Computed values

Calculations on bulkward diffusion of C at RuSi(110) with the CsCl structure (Ru/Si termination) (carbon at 1.4 atoms per nm², moving from its lowest energy minimum at depths up to 2.15 Å to its lowest at depths of 2.15 to 4.3 Å) with RPBE on rescaled rev-vdW-DF2 geometries (remark: not checked against measurements; not the effective barrier, as the route passes a lower minimum that would trap the atom) yield an ETS − EIS without zero-point energy of 1.93 eV.
With r2SCAN+rVV10, we obtain for a single Mg atom adsorbed at the B step edge (triangular microfacet) of Ru(0001) (remark: this method missed its lab check on metal adatoms; the slab's magnetism may be an artefact) a step-foot adsorption energy, E_ads = E(slab+atom) − E(slab) − E(atom) of -3.084 eV.
With PBEsol on HSE06 geometries, we obtain for substitutional Ir on the Hf site in m-HfO2 (charge 0, spin 1/2, about C1 symmetry, nucleus: Ir with 6 O at 1.94 to 2.13 Å, part of the defect and with the most spin) a Voronoi spin population of the atom of 0.657 electrons.
With r2SCAN, we obtain for an excess In atom in non-crystalline Zr41Si11N48 (relaxed from the largest voids, site-averaged) (remark: this method missed its lab check; a learned potential made the glass; the glass settled further at some sites; other atoms move most in some hops; single hops understate the barrier to diffusion) a minimum migration energy for one hop of 0.96 eV and a solution energy at the transition state of the lowest-barrier hop (bulk In reference) of 2.42 eV.
Calculations on an In atom (bonded to 5 O; 3.60 Å from the defect) at an O vacancy holding one H (charge +1; as H on metal; the missing O was bonded to 1 Ga and 3 Zn; nearest metals Zn at 2.0 Å, Zn at 2.2 Å, Ga at 2.3 Å, Zn at 2.7 Å and Zn at 3.3 Å) in amorphous In-Ga-Zn oxide (In:Ga:Zn = 2:1:2) with r2SCAN (remark: such values missed their lab check, which had only other elements; a learned potential made the glass) yield a nuclear quadrupole interaction constant C_Q(¹¹⁵In) of -232 MHz and an asymmetry ηQ of the quadrupole coupling tensor of 0.73.
With r2SCAN, we obtain for Br on F's site in α-AlF3 [R-3c] a shortest Br–F separation, defect charge +3 of 2.04 angstrom, an off-centre displacement of the Br atom at charge +3 of 1.45 angstrom, a shortest Br–F separation, defect charge +2 of 2.05 angstrom, an off-centre displacement of the Br atom at charge +2 of 1.18 angstrom, a shortest Br–Al separation, defect charge +1 of 2.43 angstrom and an off-centre displacement of the Br atom at charge +1 of 0.84 angstrom.
Calculations on the etch step (*CH2)Si(CH3)3 + HF(g) + NH3(g) → *CH3 + NH3(g) + SiF(CH3)3(g) (HF breaking the last Si-C back bond, with NH3 as the proton's relay) on (101)-oriented α-cristobalite SiO2 with 4.9 single surface silanol groups per square nanometer (computational cell spanning 1.63 nm² in the surface plane) with r2SCAN+rVV10 yield a highest occupied orbital energy of the initial slab on the absolute vacuum scale of -7.14 eV, a lowest unoccupied level of the slab relative to the vacuum level before reaction of -1.37 eV, a highest occupied energy level of the slab relative to vacuum after the reaction step and removal of any gaseous product of -7.98 eV and a slab LUMO energy vs. vacuum after reaction, with any gas-phase product removed of -1.40 eV.
Calculations on a Mg atom (in C5H5Mg; bonded to 5 C, and to 2 Cl of the surface) of reacted MgCp2 (turned into C10H10ClMg (with Cl from the slab, on Cl and Si)) on Si0.5Ge0.5(100)-(2×1), with one Cl on each dimer atom (coverage 0.82 per nm²) with r2SCAN ΔSCF on r2SCAN+rVV10 geometries (remark: its lab check passed, but had no case like this; one random arrangement of the alloy; its calibration, in a metal, may not carry over; other products may be lower) yield a BE(Mg 2p3/2) relative to E_vac of the surface prior to adsorption (single-line experimental calibration) of 56.28 eV.
Calculations on the Ca–H complex (Ca_{Al}–H_{i}) in AlN (spin-polarized, total moment 1 μB at charge state -1 and 0 μB at charge state -2) with HISS (remark: one charge is never the lowest (negative U); the pair isn't bound at some charges; such values missed their lab check) yield a lattice relaxation energy in charge state -1, starting from the relaxed structure of charge state -2 of 1.29 eV, a Huang-Rhys parameter for charge state -1, from the relaxed geometry of charge state -2 of 20, an accepting-mode phonon energy ħΩ for charge state -1, along the -1/-2 configuration coordinate of 59 meV, a lattice relaxation energy in charge state -2, starting from the relaxed structure of charge state -1 of 1.54 eV, a Huang-Rhys parameter for charge state -2, from the relaxed geometry of charge state -1 of 21 and an accepting-mode phonon energy ħΩ for charge state -2, along the -1/-2 configuration coordinate of 68 meV.
With TASK on r2SCAN geometries, we obtain for heavily Mg-doped GaAlAs2 (P-4m2) with 3.12% substitution on the Al sublattice (3.4×10²⁰ cm⁻³) (atomically ordered alloy, neutral dopants on a regular lattice, r2SCAN cell of the dopant-free crystal, SOC off) (remark: not checked against measurements) a valence band maximum relative to the Fermi level in the undoped crystal with the same hole density and a uniform neutralising background of 0.126 eV.
With r2SCAN, we obtain for the Hf–vacancy complex (Hf_{Al}–V_{Al}) in theta-Al2O3 (lowest-energy structure taken separately for each charge) (remark: the spin is unsure; its two charges lie on unlike sites or axes; not checked against measurements) an acceptor level (0/-) above Ev of 0.72 eV, a rate of change with pressure of ET − EV for the (0/-1) level of 6 meV/GPa and a rate of change with pressure of EC − ET for the (0/-1) level of 39 meV/GPa.
Calculations on a C atom (in C5H5Ni; bonded to H, 2 C and Ni; one of 5 alike) of the adsorbed product of the step Si-H* + NiCp2 → Si-Ni(C5H5)* + CpH on H/Si(100)-(2×1) (1 ML, one H per dimer atom) (adsorption density 0.85 nm⁻²) with r2SCAN on r2SCAN+rVV10 geometries (remark: the product may have lower forms) yield a C Bader charge (ground state) of -0.15 e and a range of initial-state C 1s core-level shifts among like atoms (max − min) of 0.42 eV.
Calculations on an intermediate of the gas-phase ligand exchange Rh(acac)(cod) + SiH2Cl2 → RhH(cod) + SiHCl2OC(CH3)(CHC(CH3)(O)) (singlet, whose only reacting bonds are the old Rh-O and the new Rh-H, off the path; acac: acetylacetonate, cod: 1,5-cyclooctadiene) with ωB97X-D3(BJ) yield a ΔS with respect to the free reactants at 298 K and 1 bar of -173.4 J/(mol K), a rhodium–silicon interatomic distance for the additional bond joining the reactants of 2.25 angstrom, a Rh-Si Mayer bond order (extra bond between the reactants) of 0.95 and an overall charge on the first reactant's atoms by Hirshfeld (stockholder) partitioning of 0.23 e.
Calculations on substitutional C on the O site in bixbyite In2O3 [Ia-3] with r2SCAN (remark: this charge state isn't settled) yield a net atomic charge of C from Bader analysis, defect charge state +6 of 2.29 e.
With ωB97M-V/SMD//B3LYP-D4, we obtain for Si-C bond breaking by F⁻ in the water-solvated Si(OH)3-CH3 cluster model of a low-dielectric-constant organosilicate (no further explicit waters, etchant at 1 mol/L, associative path) (remark: this method missed its lab check; B3LYP-D4 and ωB97M-V disagree, so the saddle may be misplaced; with so few waters the barrier may be far off) a ΔE‡_elec(gas) contribution to ΔG‡ (25 °C) of 43.7 kJ/mol, a continuum solvation term of the activation Gibbs energy ΔG‡ at 25 °C of 71.3 kJ/mol, a ΔZPVE term in ΔG‡ (25 °C) of -6.0 kJ/mol, a ΔH‡_thermal (25 °C, excl. ZPE) of -1.8 kJ/mol and a contribution of the entropy of activation to ΔG‡ at 25 °C (−TΔS‡) of 5.6 kJ/mol.
With r2SCAN with HSE06 band edges, we obtain for substitutional P on the O site in Aurivillius-phase SrBi2Ta2O9 [Cmc2_1] (substitution at the 8b Wyckoff site, 1-fold coordinated by tantalum, mean distance 1.89 Å, chemical potentials set to those of the pure elements) (remark: an unsure finite-size correction; not checked against measurements) a formation energy ΔEf with the Fermi level at the center of the bandgap of -4.16 eV and an equilibrium charge state for a mid-gap Fermi level of 7 e.
With RPBE on r2SCAN geometries, we obtain for substitutional zirconium on an titanium site in a-Ru50Ti50 (averaged over the different sites) (remark: not checked against measurements; a learned potential made the glass; only 1 site gave a value) a site-substitution energy against elemental bulk Zr and Ti of 0.44 eV.
With rev-vdW-DF2, we obtain for the reaction Ni(CH2CHCH2)(Cp)* → Ni(Cp)* + CH2CHCH2* on Ni/Si-terminated NiSi(111) precovered with 2.6 Si per nm² (1.16 nm² cell) a ZPE correction to the forward barrier of 0.01 eV.
With TASK on r2SCAN+rVV10 geometries, we obtain for a short-circuited Pt(111)/Hf0.5Zr0.5O2(111)/Pt(111) capacitor with the film in the ferroelectric Pca2_1 phase (6 cation planes thick, ordered alloy, fcc Pt strained to fit the film, abrupt single-domain model, polarization counted from cubic fluorite, with W in place of all the outermost cations and 1 O added for each outermost cation at its top interface, polarized toward the top interface) (remark: not checked against measurements; an electrode reconstructed; the film became distorted at an interface) an out-of-plane electric field E_film (negative if opposed to the polarization P) of -3.6 MV/cm.
Calculations on wurtzite AlN co-doped with Ca (8.33% of cation sites) and Zr (8.33% of cation sites) ((0001) film with εxx = εyy = -1% in the film plane, one Al40Ca4Zr4N48 SQS supercell, all dipoles reversed together via the layered hexagonal structure) with PBEsol (remark: not checked against measurements) yield an energy barrier to polarisation reversal, ΔEb of 389.4 meV per formula unit, an energy difference between the reversed and initial states at fixed dopant positions of 15.8 meV per formula unit and a switched charge density along c divided by two (Ps) of 126.6 μC cm⁻².
Calculations on the Al–O complex (Al_{Y}–O_{i}) in C-type Y2O3 (charge +2, on the Y site with 6 O at 2.25 to 2.33 Å, atom: Al with 5 O at 1.83 to 1.95 Å, part of the defect) with r2SCAN ΔSCF (remark: such values missed their lab check, which had only other elements) yield an Al 2p core-level binding energy shift relative to substitutional Al on the Y site in charge state 0 of 0.87 eV, an initial-state term of ΔEB(Al 2p) (reference: Al on the Y site, defect charge 0) of 0.91 eV and a final-state component of the Al 2p CLS (vs. Al_Y with q = 0) of -0.04 eV.
With RPBE//rev-vdW-DF2, we obtain for the elementary step HCHO* → HCO* + H* at the Si/Ti-terminated (0001) surface of Ti5Si3 (remark: the program warned about an electronic state) a forward barrier Ea,fwd, referenced to the adsorbed reactant of 0.98 eV and an ETS − E(gas-phase reactant) of -1.27 eV.
With binary-encounter-Bethe (BEB) theory on G0W0 levels//ωB97X-D3(BJ), we obtain for gaseous NbF5(NHMe2) (name: (dimethylamine)pentafluoroniobium) (remark: not checked against measurements) a total electron-impact ionization cross section at the peak of 17.7 Å² and an electron energy at which the ionization cross section peaks of 100 eV.
With harmonic transition-state theory on rev-vdW-DF2, we obtain for the elementary step SiH3N(CH3)2* → N(CH3)2* + SiH3* on the Si-terminated C54-TiSi2(111) slab bearing 8.8 additional Si adatoms per nm² (1.36 nm² of surface per periodic cell) (remark: this method missed its lab check on clean surfaces' barriers) a log10(k1/s⁻¹), forward step, T = 200 °C of 6.1, a log10(k1/s⁻¹), forward step, T = 300 °C of 7.1, a log10(k1/s⁻¹), forward step, T = 400 °C of 7.9, a log10 of the backward rate constant in site⁻¹ s⁻¹ at 300 °C and unit coverages of 3.2 and a common logarithm of the reaction probability per molecule striking the surface from the gas at 300 °C of -3.6.
Calculations on a Ga atom (neighbours O at 1.88, 1.94, 1.98 and 2.04 Å; H at 1.67 Å; nearest metal In at 3.17 Å; 1.67 Å from the defect) at an O vacancy holding one H (charge -1; as H on metal; the missing O was bonded to 3 In and 1 Ga; nearest metals In at 1.9 Å, Ga at 2.1 Å, In at 2.1 Å, In at 2.6 Å and In at 3.3 Å) in indium gallium oxide (amorphous, 2 In per 1 Ga) with r2SCAN ΔSCF (remark: not checked against measurements; a learned potential made the glass; the structure isn't a minimum in HSE06; it may ionize in a larger cell; metals trap two of the electrons, and in HSE06 such forms are almost never as stable as charge +1; without the cell's charged background, about 0.2 eV higher per unit of positive charge) yield a Ga 2p core-level shift (CLS) from the mean Ga binding energy in the pristine film of -0.02 eV.
Calculations on 1L-NbOBr2 in the NbOI2-type phase (at +2% strain along the halogen-bridged axis with the other axis held, in a form with no polar shift, on the polar form's lattice) with HSE06 on r2SCAN+rVV10 geometries (remark: not checked against measurements) yield a ΔE relative to the polar phase of 63.44 meV per 8-atom cell.
With r2SCAN on HSE06 geometries, we obtain for the Mg–Sc complex (Mg_{Si}–Sc_{Si}) in 4H-SiC (4H polytype, charge +1, spin 2, on the hexagonal site of Si and the quasi-cubic site of Si, about Cs symmetry, nucleus: Sc with 5 C at 2.09 to 2.87 Å, part of the defect, 2.16 Å from the atom with the most spin) (remark: not checked against measurements; the ground state is unsure; the sign means little, as η is near 1) an eQV_zz/h at the ⁴⁵Sc nucleus of 16.8 MHz.
Calculations on the band of the bend of OH bonded to Ga (the higher in wavenumber of 2 such; one mode per cell) at the reacting site before the step O-GaMe2* + H2O → O-GaMe(OH)* + CH4 (earlier: GaMe3 binds at O-H and loses Me as CH4) on amorphous InGaZnO4 with 6.9 OH per nm² (1.2 nm² cell) with PBEsol (remark: not checked against measurements; one small patch, and a learned potential made the glass; noisy force constants; rough, from few k-points) yield a sum of the two in-plane components of the infrared intensity per cell of 120 km/mol.
With rev-vdW-DF2, we obtain for the CH(CH3)CH2N(CH3)2SiO ring adsorbed on Ni(111) a minimum adsorbate–surface Si–Ni distance of 2.19 angstrom, a d_max(C-C) within the adsorbate of 1.53 angstrom, a length of the longest C-N bond within the adsorbed species of 1.49 angstrom, an intramolecular N–Si bond length of the adsorbed species of 2.11 angstrom, an intramolecular C–O bond length of the adsorbed species of 1.42 angstrom and an intramolecular Si–O bond length of the adsorbed species of 1.68 angstrom.
Calculations on the gas-phase protolysis MoO2I2 + (CH3)3CNH2 → MoO2((CH3)3CNH)I + HI with transition-state theory with Eckart tunneling on ωB97M-V//ωB97X-D3(BJ) (remark: this method missed its lab check on rates) yield a log10 k_HPL at 100 °C (k in cm³/molecule/s) of -20.8, a log10 k_HPL at 200 °C (k in cm³/molecule/s) of -19.7, a log10 k_HPL at 300 °C (k in cm³/molecule/s) of -19.0 and a log10 k_HPL at 400 °C (k in cm³/molecule/s) of -18.5.
With r2SCAN on r2SCAN+rVV10 geometries, we obtain for an N atom (in NH2; bonded to 2 H, and to 2 Zn of the surface) of the adsorbed product of the step OH* + NH3 → NH2* + H2O on hydroxylated wurtzite ZnO(0001), with 5.6 bridging OH per nm² (coverage 0.92 per nm²) (remark: the slab has an unscreened polarization field; the product may have lower forms) a N Bader charge (ground state) of -1.33 e, a Bader atomic charge q(N) in the core-hole final state, hole charge counted of -1.25 e and a Bader electron gain ΔN of the adsorbate in response to core ionization (overestimates the transferred charge) of 0.37.
With transition-state theory with Eckart tunneling on ωB97M-V//ωB97X-D3(BJ), we obtain for the gas-phase reaction Mo(cyclo[CH2CHCHCHCHCHCH])(CO)2 + Si(NH2)(OSiH3)3 → MoH(NHSi(OSiH3)3)(cyclo[CH2CHCHCHCHCHCH])(CO)2 (second reactant: a molecular model of an amino group on oxide; surface modeled: silicon oxynitride) (remark: not checked against measurements) a log10 k_HPL at 100 °C (k in cm³/molecule/s) of -19.5, a log10 k_HPL at 200 °C (k in cm³/molecule/s) of -19.1, a log10 k_HPL at 300 °C (k in cm³/molecule/s) of -18.8 and a log10 k_HPL at 400 °C (k in cm³/molecule/s) of -18.6.